Simulation summary

a film of NbB₂ on Si(001) was studied in r2SCAN, where its interfacial energy per unit area (γ_int) equals 1.61 J/m^2.

Si0.8125Ge0.1875/Si on Si0.75Ge0.25(001) was studied in HSE06 + SOC, where its Ec(Si) - Ec(Si₀.₈₁₂₅Ge₀.₁₈₇₅) equals -0.144 eV, its Ev(Si₀.₈₁₂₅Ge₀.₁₈₇₅) - Ev(Si) equals 0.098 eV, its theoretical band gap of Si₀.₈₁₂₅Ge₀.₁₈₇₅ equals 1.007 eV and its theoretical band gap of Si equals 0.961 eV.

Within r²SCAN+rVV10, P4/nmm PrOBr(001) on Fdd2 Sr3As4(110) is found to have an ideal work of separation of 0.41 J/m^2, a d_min (film–substrate) of 3.05 Å and an interfacial dipole shift of 0.60 eV.

Within r²SCAN+rVV10, orthorhombic BaCO₃(100) with a bcc Na(110) overlayer (remark: this method failed a lab check: work of separation) is found to have an ideal work of separation of 0.43 J/m^2.

P4/ncc Sr3SiO5(101) on P63/mmc InGaO3(10-12) was studied in r²SCAN+rVV10, where its ideal work of separation equals 1.82 J/m^2, its d_min (film–substrate) equals 1.89 Å and its interfacial dipole shift equals -2.38 eV.

Within a dielectric-dependent hybrid + SOC, the β-Ga1.75Al0.25O3/β-In0.25Al0.75GaO3 heterojunction, (010) orientation, at the in-plane lattice constant of β-Ga1.75Al0.25O3 is found to have an Ec(β-In0.25Al0.75GaO3) - Ec(β-Ga1.75Al0.25O3) of 0.250 eV, a theoretical band gap of β-Ga1.75Al0.25O3 of 5.310 eV and a theoretical band gap of β-In0.25Al0.75GaO3 of 5.584 eV.

Rh(001) on Na2O(111) (antifluorite structure) was studied in r²SCAN+rVV10, where its interlayer distance at the interface equals 2.75 Å.

MoTeS on PtTe2 was studied in r²SCAN+rVV10 (remark: unreliable, as it has next to no gap), where its adhesion energy equals 16.72 meV Å⁻², its van der Waals gap equals 3.505 Å and its dipole-induced potential step at the interface equals 0.306 eV.

Within r²SCAN+rVV10, orthorhombic ScAlN₂(010) [wurtzite (10-10)] with a cubic HoTe(100) overlayer (remark: this method failed a lab check: work of separation) is found to have an ideal work of separation of 1.56 J/m^2.

Within r²SCAN+rVV10 with HSE06 band edges, a Pt₃Sn(111)/Al₂O₃(0001) (corundum type) stack is found to have a barrier height ΦBn of 5.14 eV.

Within r²SCAN with HSE06 band edges, OsZr/a-Al₂O₃ (remark: a learned potential made the glass; doubtful) is found to have a barrier height ΦBp of 4.781 eV.

V3Si on diamond(111) was studied in r²SCAN with HSE06 band edges (remark: this method failed its lab check), where its barrier height ΦBn equals 3.52 eV and its barrier height ΦBp equals 1.78 eV.

the Ba₀.₅Ca₀.₅Hf₀.₂₅Ti₀.₇₅O₃/CaSnO₃ heterojunction, (001) orientation, at the in-plane lattice constant of LSAT was studied in a dielectric-dependent hybrid + SOC (remark: this method failed a lab check: barrier for electrons), where its Ec(CaSnO₃) - Ec(Ba₀.₅Ca₀.₅Hf₀.₂₅Ti₀.₇₅O₃) equals 0.896 eV.

Within r2SCAN, crystalline TaZrN₂/a-ZrO₂, with 4.5 O/nm² at the interface (remark: a learned potential made the glass; this method failed its lab check) is found to have an EWF of 4.086 eV.

a film of ZrN on InGaP₂(110) was studied in r²SCAN with HSE06 band edges (remark: this method failed a lab check: a barrier's change between two contacts on one III–V crystal; this method failed a lab check: a barrier's change between two nitrides or other such compounds on Si or Ge), where its barrier height ΦBn equals 0.55 eV and its barrier height ΦBp equals 1.18 eV.

a film of WC on Ge(110) was studied in r2SCAN, where its interfacial energy per unit area (γ_int) equals 2.57 J/m^2.

substitutional In on the Si site at the C49-TiSi₂(021)/Si(110) interface (incorporated dose: 1.19x10^14 at/cm2) was studied in HSE06 (remark: the contact is strongly strained; a lone dopant may differ; an idealized interface; the same calculation in r2SCAN failed its lab check), where its site energy w.r.t. the main interface site (substitutional, bulk-like Si) equals 1.72 eV, its solute energy relative to the main interface site (Si site, third atomic layer on the Si side) equals 1.16 eV, its energy with respect to the main interfacial site when replacing Si in the first atomic layer of silicon equals 0.00 eV and its substitutional impurity energy on the Si site in bulk C49-TiSi₂, relative to the main interface site equals 1.16 eV.

brownmillerite Ba₂In₂O₅(100) with a tetragonal V₈N(110) overlayer was studied in r²SCAN+rVV10, where its d_min (film–substrate) equals 1.79 Å and its interfacial dipole shift equals 0.58 eV.

Within dielectric-dependent PBE0, amorphous Zr0.7Ta0.3O2.15 on 4H-SiC (remark: a learned potential made the glass) is found to have a theoretical energy gap of the insulator of 5.616 eV.

Within r²SCAN+rVV10 with HSE06 band edges, monoclinic Cu₂SiS₃(010) contacted by C15 PrMg₂(110) (remark: this method failed a lab check: a barrier's change between two metals on one substrate; 4f levels left out) is found to have a barrier height ΦBn of 1.15 eV and a barrier height ΦBp of 1.36 eV.

Within r2SCAN, crystalline AgIr/a-HfSiO₄, with 2 O/nm² at the interface (remark: a learned potential made the glass) is found to have a vacuum WF of the gate electrode with the dielectric removed of 4.927 eV and a work of separation W_sep without relaxation of 1.128 J/m^2.

the a-Si₀.₇La₀.₃O₁.₈₅/GaN interface was studied in dielectric-dependent PBE0 (remark: a learned potential made the glass), where its theoretical energy gap of the insulator equals 7.903 eV.

an Ag(001)/monoclinic tungsten trioxide-structured WO₃(010) stack was studied in r²SCAN+rVV10 (remark: this method failed a lab check: a work of adhesion's change between two substrates), where its ideal work of separation equals 0.71 J/m^2, its Wad (capped at 2γ_metal) equals 0.71 J/m^2 and its contact angle equals 117 °.

Within HSE06, F-43m CuCl(110) on I-42d CuAlS2(110) (remark: this method missed its lab check) is found to have an Ev(CuCl) - Ev(CuAlS₂) of 0.04 eV and an Ec(CuCl) - Ec(CuAlS₂) of -0.73 eV.